{"compound": "K₂CdTiO₄", "space_group": "I4̄, tetragonal", "method": "MACE-MPA-0+D3(BJ) (machine-learned potential)", "G_VRH [GPa]": 14.28, "Young's modulus (Voigt–Reuss–Hill average) [GPa]": 39.16, "elastic stiffness coefficient c11 [GPa]": 96.84, "elastic stiffness coefficient c12 [GPa]": 33.16, "elastic stiffness coefficient c13 [GPa]": 45.42, "elastic stiffness coefficient c33 [GPa]": 47.11}
{"compound": "Ba₂Bi₂O₅", "space_group": "P2₁/c, monoclinic", "system": "under 1.5 GPa", "method": "r²SCAN", "directionally averaged hole effective mass (harmonic mean) [m_0]": 1.429}